Computed values

When Al<sub>3</sub>Co<sub>2</sub>Fe<sub>2</sub>Si (P4mm, no. 99) is calculated with PBEsol, the enthalpy of formation is -0.6 eV atom⁻¹.
We ran r2SCAN on AuUP<sub>2</sub> (I4/mmm, no. 139) (remark: doubtful: it includes the strain energy of another functional's geometry) and found that its enthalpy of formation is -0.5 eV atom⁻¹.
We ran r2SCAN on SnHg<sub>2</sub>GeAs<sub>3</sub>P (P1, no. 1) and found that its enthalpy of formation is 0.0 eV atom⁻¹.
When Sr3Ca3Zn2 (Pmm2) is calculated with BEEF-vdW (remark: doubtful: it includes the strain energy of another functional's geometry), the enthalpy of formation is -0.1 eV atom⁻¹.